Relaxed structures from a DFT study of an N vacancy near the interface of SiO2 on the polar faces of Al0.25Ga0.75N

They can include metastable forms and reference structures, such as a clean host or a free molecule. Learned potentials proposed many of the starting structures, and made any amorphous part.

A periodic cell (Al20Ga59H6N74O73Si33, charge -2, net moment 1 μB), relaxed in r2SCAN:
265
Lattice="11.4786 0 0 -0.4415 11.4701 0 0.8757 -0.6175 24.9292" pbc="T T T"
N 2.284 8.853 0.402
N 8.475 7.197 0.49
N 4.606 11.07 0.545
N 9.384 4.174 0.638
N 5.41 7.941 0.647
N 6.225 4.909 0.701
N 3.28 5.73 0.68
N 0.141 6.459 0.659
N 1.857 0.426 0.818
N 7.204 1.921 0.818
N 1.017 3.409 0.804
N 10.742 9.575 0.796
N 7.768 10.336 0.798
N 10.36 1.149 0.882
N 4.111 2.714 0.906
Ga 8.011 5.416 1.237
Ga 1.902 7.042 1.237
Ga 10.28 7.726 1.213
Ga 4.077 9.307 1.187
Ga 6.775 0.102 1.313
Ga 3.725 0.864 1.273
Ga 11.137 4.713 1.307
Ga 7.197 8.531 1.291
Al 1.037 10.078 1.251
Al 0.579 1.673 1.423
Ga 8.994 2.408 1.363
Ga 2.767 3.99 1.401
Al 5.001 6.186 1.35
Al 9.473 10.869 1.391
Ga 5.886 3.186 1.462
N 6.754 0.111 3.25
N 3.705 0.874 3.232
N 11.151 4.709 3.242
N 8.007 5.462 3.209
N 4.983 6.235 3.244
N 1.955 7.028 3.213
N 10.254 7.733 3.174
N 7.132 8.498 3.22
N 4.086 9.24 3.171
N 1.085 9.998 3.154
N 0.611 1.668 3.277
N 8.953 2.43 3.293
N 2.788 4.018 3.323
N 9.429 10.813 3.251
N 5.879 3.231 3.363
Al 5.395 8.004 3.848
Ga 10.762 9.517 3.826
Ga 1.932 0.346 3.85
Ga 10.303 1.146 3.882
Ga 7.186 1.906 3.923
Ga 4.097 2.669 3.927
Ga 1.014 3.459 3.928
Ga 9.374 4.231 3.897
Al 6.29 4.992 3.908
Al 3.24 5.763 3.898
Ga 0.148 6.498 3.856
Ga 8.491 7.236 3.866
Al 2.364 8.775 3.855
Ga 7.643 10.291 3.867
Ga 4.548 11.038 3.879
N 5.376 8.045 5.747
N 1.916 0.355 5.777
N 10.289 1.14 5.797
N 7.162 1.883 5.838
N 0.977 3.475 5.847
N 9.423 4.245 5.829
N 6.285 4.991 5.794
N 3.205 5.768 5.793
N 0.171 6.472 5.812
N 8.491 7.256 5.803
N 2.388 8.753 5.763
N 10.746 9.522 5.753
N 7.601 10.318 5.795
N 4.576 11.026 5.819
N 4.081 2.661 5.852
Al 6.75 0.115 6.395
Ga 0.589 1.644 6.428
Ga 8.954 2.427 6.415
Al 11.162 4.723 6.441
Al 1.911 7.008 6.421
Ga 10.274 7.753 6.427
Ga 1.032 10.037 6.418
Ga 9.406 10.804 6.385
Ga 3.684 0.846 6.479
Ga 5.85 3.204 6.494
Ga 2.766 3.97 6.479
Ga 8.043 5.476 6.499
Ga 4.975 6.269 6.514
Ga 7.141 8.521 6.46
Al 4.115 9.29 6.451
N 6.806 0.155 8.231
N 0.607 1.607 8.342
N 8.957 2.435 8.318
N 11.156 4.702 8.317
N 1.91 6.993 8.31
N 4.15 9.284 8.35
N 1.018 10.087 8.343
N 9.413 10.796 8.295
N 3.651 0.868 8.405
N 5.801 3.239 8.441
N 2.798 3.922 8.415
N 7.982 5.448 8.438
N 10.233 7.764 8.353
N 7.089 8.488 8.406
N 5.015 6.271 8.498
Ga 10.27 1.127 8.914
Ga 0.106 6.499 8.944
Ga 7.632 10.303 8.902
Al 1.901 0.36 8.99
Ga 7.189 1.93 8.963
Al 4.066 2.622 9.027
Ga 0.999 3.405 9.018
Ga 9.385 4.199 9.008
Ga 2.354 8.815 8.958
Ga 10.726 9.547 9.008
Al 6.266 4.967 9.149
Ga 3.228 5.71 9.079
Ga 8.467 7.247 9.07
Al 5.362 8.055 9.148
Ga 4.654 11.105 9.117
N 1.784 0.377 10.832
N 10.202 1.15 10.812
N 7.615 10.286 10.803
N 7.211 1.918 10.889
N 4.012 2.547 10.871
N 9.382 4.132 10.921
N 11.596 6.519 10.862
N 2.272 8.745 10.867
N 10.642 9.556 10.937
N 0.935 3.332 10.95
N 8.456 7.223 11
N 6.25 4.946 11.109
N 3.146 5.723 11.069
N 5.267 8.122 11.125
Ga 6.594 0.074 11.24
Al 1.83 7.008 11.284
Ga 9.325 10.85 11.422
Al 0.472 1.548 11.458
Al 8.936 2.384 11.51
Ga 11.163 4.701 11.501
Ga 5.761 3.047 11.56
Ga 7.153 8.553 11.602
Ga 3.622 0.609 11.666
Ga 2.718 3.804 11.669
Ga 8.108 5.416 11.688
Ga 10.242 7.776 11.688
Ga 0.932 10.096 11.677
Ga 4.917 6.243 11.851
Al 3.783 9.224 11.873
O 6.688 -0.266 13.035
O 11.619 1.062 13.101
O 5.418 2.241 13.16
O 9.204 2.217 13.223
H 2.704 3.785 13.198
O 11.379 5.15 13.248
H 10.413 7.848 13.207
O 8.688 5.314 13.416
O 3.061 8.703 13.385
O 7.548 8.897 13.361
O 8.938 11.13 13.594
O 4.965 6.24 13.709
Si 10.207 1.143 13.873
Si 7.38 10.413 13.854
Si 10.093 5.247 14.2
Si 5.354 2.401 14.729
Si 3.18 9.047 14.958
O 4.182 10.31 15.029
O 6.438 3.571 15.068
O 3.825 2.729 15.169
O 10.227 4.005 15.241
Si 4.356 6.298 15.2
O 10.157 6.533 15.236
O 3.089 5.256 15.292
O 10.619 1.457 15.417
O 6.87 10.49 15.4
O 5.774 1.126 15.631
O 1.243 3.219 15.655
O 3.784 7.741 15.655
Si 2.77 3.753 15.814
O 1.821 9.373 15.81
Si 5.384 11.007 15.842
Si 11.152 2.914 15.955
O 7.961 5.437 16.164
Si 7.302 3.949 16.353
Si 9.082 6.603 16.419
O 5.402 6.09 16.454
O 8.632 8.172 16.615
O 10.876 9.631 16.711
O 8.352 2.815 16.831
Si 0.941 9.341 17.162
O 3.084 3.776 17.392
Si 9.437 9.336 17.413
O 5.095 10.61 17.384
O 10.832 2.955 17.564
O 6.276 4.004 17.626
O 8.528 10.658 17.706
Si 5.814 5.526 17.919
O 9.675 6.205 17.883
O 1.031 7.925 17.994
Si 9.312 2.844 18.143
O 1.448 10.519 18.193
O 7.106 6.164 18.725
Si 3.197 4.584 18.759
Si 5.456 -0.399 18.921
O 1.913 5.548 18.93
O 4.517 5.529 18.875
O 9.859 8.847 18.908
O 9.139 1.489 18.995
Si 8.654 5.695 19.038
Si 8.52 0.005 19.058
O 4.49 0.903 19.075
O 8.873 4.084 19.113
O 6.943 0.084 19.299
Si 1.472 7.054 19.298
Si 1.693 -0.41 19.718
O 3.326 3.402 19.836
O 4.519 9.779 19.797
O 2.105 1.133 19.955
O 2.745 7.794 19.966
Si 3.577 1.831 20.057
O 11.193 10.851 20.142
Si 9.99 9.784 20.225
O 9.101 6.384 20.425
O 11.751 6.838 20.393
O 8.661 10.679 20.355
Si 3.336 9.114 20.689
O 2.149 10.211 20.76
Si 10.356 7.089 21.156
O 10.201 8.685 21.369
O 4.354 1.877 21.468
O 5.781 -0.267 22.069
O 3.672 8.682 22.227
Si 5.257 1.155 22.569
O 10.232 6.481 22.69
O 6.176 8.634 23.112
O 5.338 4.172 23.203
O 11.507 4.238 23.241
O 1.569 7.322 23.192
O 6.459 1.939 23.328
O 10.182 1.917 23.339
O 8.781 4.104 23.319
O 2.749 4.728 23.297
O 1.544 0.89 23.437
O 7.431 6.264 23.371
O 8.192 -0.554 23.524
O 4.705 6.603 23.489
O 8.747 8.344 23.519
Si 2.699 8.399 23.515
Ga 6.01 10.364 23.507
Ga 1.173 5.584 23.64
O 1.996 9.88 23.613
O 10.327 10.37 23.572
O 4.124 0.667 23.703
Ga 7.02 3.726 23.693
Si 8.98 6.767 23.691
Ga 11.28 0.609 23.84
Si 10.205 3.464 23.753
Si 4.201 5.082 23.811
Si 6.167 7.237 23.803
Si 2.708 -0.041 23.992
Si 8.857 9.872 23.961
H 8.038 1.274 24.722
H 1.923 2.788 24.708
H 11.567 9.04 24.703
H 5.068 2.148 24.823

A periodic cell (Al20Ga59H6N74O73Si33, charge -2, net moment 1 μB), relaxed in r2SCAN:
265
Lattice="11.4786 0 0 -0.4415 11.4701 0 0.8757 -0.6175 24.9292" pbc="T T T"
N 2.327 8.806 0.422
N 8.508 7.139 0.491
N 9.433 4.126 0.649
N 4.645 11.034 0.554
N 6.264 4.861 0.715
N 3.32 5.683 0.692
N 0.186 6.413 0.674
N 5.438 7.903 0.661
N 1.908 0.391 0.831
N 7.253 1.877 0.831
N 1.062 3.362 0.817
N 10.78 9.527 0.816
N 7.808 10.305 0.833
N 10.406 1.102 0.896
N 4.157 2.66 0.91
Ga 8.056 5.364 1.246
Ga 10.321 7.677 1.224
Ga 4.117 9.271 1.205
Ga 6.812 0.061 1.333
Ga 3.768 0.816 1.296
Ga 11.184 4.667 1.321
Ga 1.947 6.999 1.254
Ga 7.238 8.488 1.297
Al 1.08 10.037 1.257
Al 0.625 1.626 1.44
Ga 9.044 2.361 1.381
Ga 2.815 3.938 1.408
Al 5.044 6.141 1.358
Al 9.519 10.824 1.413
Ga 5.931 3.136 1.47
N 8.07 5.407 3.216
N 2.011 6.977 3.228
N 10.316 7.682 3.187
N 7.195 8.444 3.23
N 4.144 9.191 3.189
N 1.144 9.948 3.166
N 6.81 0.058 3.269
N 3.761 0.818 3.252
N 0.669 1.61 3.295
N 9.017 2.373 3.312
N 2.845 3.96 3.332
N 11.211 4.656 3.257
N 5.04 6.181 3.251
N 9.494 10.76 3.274
N 5.938 3.172 3.372
Ga 10.828 9.465 3.849
Ga 1.99 0.29 3.874
Ga 10.367 1.089 3.912
Ga 7.248 1.85 3.937
Ga 4.156 2.612 3.939
Ga 1.071 3.4 3.94
Ga 9.436 4.175 3.912
Al 6.354 4.936 3.904
Al 3.297 5.708 3.9
Ga 0.207 6.445 3.873
Ga 8.557 7.181 3.875
Al 5.458 7.952 3.852
Al 2.422 8.725 3.869
Ga 7.708 10.239 3.88
Ga 4.608 10.986 3.901
N 5.457 7.985 5.748
N 1.99 0.292 5.805
N 10.369 1.075 5.83
N 9.498 4.181 5.844
N 6.369 4.926 5.785
N 3.271 5.708 5.791
N 0.244 6.411 5.833
N 8.581 7.196 5.811
N 2.46 8.695 5.78
N 10.832 9.465 5.781
N 7.687 10.263 5.811
N 4.651 10.965 5.842
N 7.24 1.817 5.851
N 4.151 2.595 5.863
N 1.041 3.406 5.859
Al 6.83 0.051 6.414
Ga 9.031 2.362 6.436
Al 1.986 6.95 6.434
Ga 9.491 10.738 6.425
Ga 3.756 0.78 6.509
Ga 0.67 1.579 6.467
Ga 5.929 3.141 6.486
Ga 2.829 3.907 6.473
Al 11.236 4.66 6.459
Ga 8.123 5.416 6.503
Ga 5.052 6.197 6.486
Ga 10.359 7.699 6.456
Ga 7.231 8.462 6.451
Al 4.193 9.223 6.455
Ga 1.115 9.979 6.462
N 6.896 0.081 8.254
N 9.042 2.362 8.339
N 11.239 4.635 8.336
N 1.998 6.932 8.329
N 9.523 10.719 8.345
N 3.74 0.794 8.441
N 0.704 1.531 8.387
N 5.891 3.169 8.422
N 2.859 3.854 8.397
N 8.078 5.39 8.442
N 5.105 6.178 8.45
N 10.341 7.715 8.389
N 7.208 8.426 8.388
N 4.249 9.19 8.35
N 1.132 10.021 8.4
Ga 10.362 1.063 8.949
Ga 7.729 10.235 8.931
Ga 7.266 1.864 8.974
Al 4.147 2.576 9.003
Ga 9.469 4.13 9.024
Ga 3.322 5.628 9.049
Ga 0.194 6.427 8.967
Ga 2.466 8.736 8.989
Al 1.999 0.296 9.082
Ga 1.076 3.334 9.055
Al 6.357 4.891 9.123
Ga 8.572 7.188 9.079
Al 5.499 7.941 9.08
Ga 10.852 9.486 9.084
Ga 4.745 11.017 9.127
N 10.275 1.087 10.846
N 4.081 2.592 10.819
N 7.734 10.221 10.838
N 1.858 0.29 10.936
N 7.263 1.854 10.897
N 9.459 4.064 10.935
N 0.23 6.452 10.889
N 0.996 3.252 10.991
N 3.243 5.657 11.02
N 8.594 7.176 11.006
N 5.473 7.942 11.002
N 2.468 8.679 10.951
N 6.35 4.874 11.069
N 10.844 9.504 11.055
Al 1.954 6.934 11.248
Ga 6.664 0 11.268
Ga 9.454 10.778 11.437
Al 0.532 1.46 11.549
Al 8.992 2.314 11.53
Ga 5.822 3.01 11.543
Ga 11.235 4.63 11.541
Ga 8.18 5.363 11.649
Ga 7.277 8.481 11.617
Al 4.181 9.244 11.619
Ga 2.796 3.772 11.658
Ga 10.366 7.7 11.728
Ga 1.18 10.018 11.736
Ga 3.787 0.712 11.795
Ga 5.018 6.152 11.776
O 6.8 -0.143 13.065
O 5.261 2.274 13.128
O 11.601 0.914 13.17
O 9.242 2.153 13.239
H 2.722 3.793 13.184
H 10.494 7.789 13.247
O 11.35 5.121 13.287
O 8.655 5.31 13.397
O 7.5 8.894 13.389
O 1.682 9.665 13.487
O 4.937 6.129 13.624
O 8.921 11.073 13.827
Si 7.343 10.403 13.928
Si 10.193 1.074 13.959
Si 10.044 5.275 14.203
O 3.285 7.858 14.635
Si 5.233 2.461 14.699
Si 2.676 9.368 14.709
O 3.952 10.381 14.791
O 6.364 3.616 14.917
Si 4.087 6.48 14.948
O 3.736 2.859 15.204
O 2.914 5.364 15.224
O 10.078 6.591 15.206
O 10.097 4.06 15.272
O 6.622 10.422 15.399
O 10.576 1.508 15.483
O 5.613 1.145 15.563
O 1.117 3.304 15.691
Si 5.126 11.008 15.713
Si 2.642 3.873 15.806
Si 11.029 2.99 16.006
O 7.737 5.688 15.998
O 1.899 9.483 16.127
Si 7.112 4.184 16.199
Si 8.947 6.751 16.327
O 4.99 6.616 16.355
O 8.598 8.342 16.537
O 10.856 9.748 16.709
O 8.116 3.074 16.802
O 4.73 10.619 17.246
O 5.94 4.353 17.318
Si 0.856 9.418 17.319
O 2.902 3.949 17.388
Si 9.395 9.489 17.366
O 10.609 3.076 17.597
O 8.492 10.821 17.605
Si 5.534 5.865 17.718
O 9.448 6.302 17.811
O 0.885 7.945 18.039
Si 9.059 3.025 18.116
O 1.276 10.554 18.422
O 6.869 6.397 18.551
Si 5.245 -0.397 18.786
Si 3.081 4.693 18.779
O 4.321 5.746 18.782
Si 8.355 0.112 18.938
O 8.819 1.652 18.924
O 9.797 9.036 18.883
O 4.347 0.943 19.02
Si 8.381 5.866 18.952
O 6.771 0.014 19.081
O 8.576 4.252 19.088
O 1.764 5.581 19.096
Si 1.297 7.103 19.365
O 4.339 9.814 19.731
O 3.351 3.472 19.801
Si 1.581 -0.317 19.923
O 2.032 1.231 20.082
Si 3.531 1.892 20.063
O 2.527 7.891 20.051
Si 9.836 9.925 20.243
O 8.828 6.55 20.344
O 8.522 10.85 20.261
O 11.514 6.936 20.377
O 11.086 10.944 20.384
Si 3.223 9.179 20.727
O 2.097 10.329 20.935
Si 10.108 7.178 21.105
O 4.387 1.887 21.436
O 9.907 8.768 21.355
O 5.82 -0.284 22.046
O 3.671 8.689 22.223
Si 5.271 1.135 22.538
O 10.098 6.471 22.59
O 6.159 8.607 23.126
O 5.373 4.164 23.201
O 11.495 4.265 23.238
O 1.606 7.278 23.203
O 6.467 1.912 23.321
O 10.238 1.889 23.341
O 8.803 4.067 23.347
O 2.776 4.663 23.316
O 1.57 0.838 23.45
O 7.404 6.216 23.387
O 4.688 6.584 23.509
Si 2.737 8.354 23.533
Ga 6.033 10.348 23.499
O 7.782 10.876 23.537
O 8.708 8.296 23.604
O 10.353 10.312 23.604
O 4.144 0.627 23.67
Ga 7.04 3.69 23.703
Ga 1.216 5.546 23.654
Si 8.951 6.713 23.703
O 2.013 9.823 23.677
Si 10.236 3.434 23.764
Si 4.224 5.045 23.825
Si 6.159 7.211 23.819
Ga 11.307 0.558 23.853
Si 2.74 -0.087 24.002
Si 8.879 9.83 23.997
H 8.093 1.226 24.735
H 1.969 2.734 24.722
H 11.605 8.996 24.724
H 5.119 2.08 24.826

A periodic cell (Al20Ga59H6N74O73Si33, charge -1), relaxed in r2SCAN:
265
Lattice="11.4786 0 0 -0.4415 11.4701 0 0.8757 -0.6175 24.9292" pbc="T T T"
N 2.284 8.84 0.417
N 8.474 7.182 0.499
N 4.605 11.06 0.556
N 9.385 4.163 0.652
N 6.225 4.899 0.713
N 3.279 5.72 0.693
N 0.141 6.448 0.673
N 5.408 7.931 0.658
N 1.859 0.416 0.833
N 7.204 1.91 0.83
N 1.018 3.398 0.817
N 10.742 9.563 0.811
N 7.768 10.325 0.814
N 10.36 1.137 0.896
N 4.112 2.703 0.918
Ga 8.011 5.404 1.242
Ga 1.903 7.032 1.244
Ga 10.278 7.713 1.218
Ga 4.077 9.296 1.192
Ga 6.775 0.091 1.317
Ga 3.726 0.853 1.279
Ga 11.137 4.702 1.313
Ga 7.196 8.519 1.294
Al 1.038 10.067 1.257
Al 0.579 1.662 1.431
Ga 8.994 2.397 1.369
Ga 2.768 3.98 1.406
Al 5.002 6.176 1.357
Al 9.473 10.857 1.4
Ga 5.887 3.176 1.468
N 3.706 0.863 3.246
N 8.008 5.451 3.22
N 1.956 7.017 3.229
N 10.256 7.722 3.187
N 7.133 8.486 3.23
N 4.087 9.229 3.185
N 1.087 9.987 3.169
N 6.756 0.1 3.26
N 0.613 1.657 3.291
N 8.955 2.419 3.305
N 2.79 4.007 3.333
N 11.153 4.698 3.254
N 4.984 6.224 3.255
N 9.431 10.8 3.266
N 5.881 3.219 3.374
Ga 10.765 9.505 3.83
Ga 1.934 0.335 3.854
Ga 10.304 1.135 3.884
Ga 7.187 1.894 3.926
Ga 4.099 2.66 3.928
Ga 1.017 3.449 3.93
Ga 9.375 4.22 3.9
Al 6.291 4.981 3.91
Al 3.242 5.752 3.901
Ga 0.149 6.486 3.857
Ga 8.491 7.225 3.868
Al 5.397 7.993 3.851
Al 2.366 8.764 3.861
Ga 7.643 10.278 3.868
Ga 4.551 11.027 3.88
N 1.919 0.343 5.794
N 10.291 1.129 5.807
N 7.165 1.872 5.848
N 9.425 4.235 5.839
N 6.288 4.98 5.803
N 3.208 5.756 5.804
N 0.172 6.46 5.824
N 8.492 7.244 5.812
N 5.379 8.033 5.757
N 2.39 8.743 5.783
N 10.75 9.51 5.769
N 7.602 10.306 5.805
N 4.581 11.015 5.828
N 4.085 2.652 5.859
N 0.981 3.465 5.856
Al 6.754 0.105 6.398
Ga 0.59 1.638 6.422
Ga 8.956 2.417 6.414
Al 11.164 4.71 6.442
Al 1.912 6.992 6.419
Ga 10.274 7.736 6.421
Al 4.123 9.281 6.448
Ga 1.033 10.027 6.419
Ga 9.404 10.794 6.377
Ga 3.694 0.838 6.469
Ga 5.855 3.194 6.494
Ga 2.769 3.957 6.48
Ga 8.045 5.463 6.5
Ga 4.979 6.258 6.514
Ga 7.144 8.509 6.46
N 6.808 0.144 8.242
N 0.611 1.603 8.345
N 8.962 2.422 8.322
N 11.162 4.69 8.325
N 1.914 6.977 8.32
N 9.41 10.787 8.297
N 3.664 0.861 8.403
N 5.808 3.228 8.45
N 2.801 3.907 8.425
N 7.985 5.436 8.446
N 10.23 7.746 8.359
N 7.091 8.476 8.416
N 4.158 9.276 8.358
N 1.019 10.076 8.376
N 5.019 6.262 8.509
Ga 10.273 1.118 8.909
Ga 0.104 6.483 8.945
Ga 2.377 8.782 8.916
Ga 7.632 10.289 8.903
Al 1.918 0.38 8.951
Ga 7.196 1.923 8.966
Al 4.078 2.614 9.024
Ga 1.002 3.397 9.025
Ga 9.388 4.187 9.007
Ga 10.692 9.524 8.97
Ga 3.238 5.691 9.077
Ga 8.462 7.229 9.074
Ga 4.661 11.102 9.117
Al 6.271 4.955 9.151
Al 5.368 8.043 9.155
N 1.808 0.374 10.823
N 10.214 1.132 10.808
N 7.636 10.266 10.807
N 7.225 1.909 10.9
N 4.02 2.524 10.874
N 9.389 4.121 10.921
N 11.594 6.506 10.867
N 2.269 8.735 10.87
N 0.941 3.306 10.967
N 8.461 7.215 11.01
N 10.65 9.542 10.956
N 6.25 4.935 11.117
N 3.149 5.713 11.069
N 5.251 8.126 11.14
Ga 6.625 0.064 11.238
Ga 0.956 10.071 11.235
Al 1.827 6.973 11.29
Al 0.468 1.527 11.474
Al 8.954 2.375 11.508
Ga 11.163 4.679 11.514
Ga 9.322 10.853 11.454
Ga 5.772 3.036 11.574
Ga 7.149 8.54 11.613
Ga 3.697 0.625 11.679
Ga 2.725 3.788 11.678
Ga 8.109 5.399 11.691
Ga 10.237 7.734 11.71
Ga 4.918 6.234 11.854
Al 3.789 9.252 11.907
O 6.668 -0.314 13.025
O 11.627 0.919 13.085
O 5.388 2.194 13.154
O 9.267 2.199 13.21
H 2.728 3.776 13.204
H 10.461 7.88 13.219
O 11.384 5.158 13.251
O 8.699 5.303 13.41
O 2.906 8.828 13.375
O 7.546 8.868 13.371
O 8.918 11.106 13.588
O 4.934 6.266 13.701
Si 10.226 1.097 13.878
Si 7.36 10.381 13.866
Si 10.097 5.239 14.209
Si 5.343 2.385 14.73
O 6.433 3.56 15.031
Si 3.12 9.085 14.966
O 4.181 10.3 15.018
O 3.817 2.714 15.174
O 10.227 3.987 15.232
Si 4.32 6.304 15.193
O 10.15 6.528 15.235
O 3.079 5.234 15.28
O 10.641 1.436 15.408
O 6.852 10.472 15.405
O 5.775 1.115 15.63
O 3.697 7.739 15.596
O 1.238 3.201 15.652
Si 2.763 3.739 15.824
O 1.791 9.435 15.839
Si 5.369 10.998 15.856
Si 11.148 2.901 15.96
O 7.941 5.445 16.133
Si 7.284 3.955 16.326
O 5.367 6.135 16.447
Si 9.064 6.605 16.413
O 8.619 8.174 16.608
O 10.848 9.646 16.717
O 8.332 2.824 16.812
Si 0.907 9.365 17.193
O 3.066 3.775 17.399
Si 9.41 9.339 17.42
O 5.057 10.607 17.39
O 10.809 2.943 17.561
O 6.238 4.018 17.579
O 8.49 10.653 17.706
Si 5.787 5.538 17.902
O 9.65 6.198 17.875
O 1.013 7.935 17.994
Si 9.284 2.841 18.134
O 1.404 10.534 18.231
O 7.085 6.163 18.705
Si 3.176 4.585 18.768
Si 5.422 -0.397 18.93
O 4.497 5.53 18.866
O 1.894 5.554 18.928
O 9.842 8.857 18.913
O 9.107 1.486 18.981
Si 8.629 5.691 19.031
Si 8.486 0.004 19.058
O 4.452 0.902 19.08
O 8.842 4.08 19.101
O 6.91 0.09 19.294
Si 1.448 7.059 19.3
Si 1.663 -0.403 19.761
O 3.305 3.405 19.846
O 4.491 9.78 19.803
O 2.08 1.139 19.998
O 2.719 7.798 19.973
Si 3.555 1.834 20.077
Si 9.958 9.787 20.239
O 11.164 10.852 20.188
O 9.075 6.377 20.419
O 11.722 6.845 20.388
O 8.627 10.681 20.355
Si 3.313 9.113 20.701
O 2.129 10.212 20.788
Si 10.327 7.084 21.154
O 10.153 8.677 21.376
O 4.352 1.879 21.478
O 5.78 -0.27 22.075
O 3.663 8.673 22.234
Si 5.253 1.152 22.577
O 10.215 6.468 22.685
O 6.168 8.626 23.122
O 5.338 4.167 23.213
O 1.563 7.311 23.207
O 6.455 1.932 23.342
O 8.781 4.1 23.338
O 11.504 4.229 23.256
O 2.747 4.713 23.312
O 10.177 1.905 23.357
O 7.422 6.251 23.381
O 8.192 -0.565 23.54
O 1.541 0.879 23.454
O 4.696 6.597 23.503
O 8.737 8.329 23.542
Si 2.696 8.387 23.525
Ga 6.009 10.357 23.509
Ga 1.173 5.573 23.649
O 1.994 9.867 23.637
O 10.328 10.353 23.591
O 4.122 0.657 23.712
Ga 7.018 3.719 23.7
Si 8.973 6.749 23.697
Ga 11.277 0.595 23.849
Si 10.204 3.453 23.765
Si 4.199 5.073 23.821
Si 6.161 7.228 23.811
Si 2.707 -0.052 24.004
Si 8.856 9.858 23.975
H 8.039 1.265 24.734
H 1.923 2.775 24.72
H 11.567 9.029 24.719
H 5.071 2.135 24.835
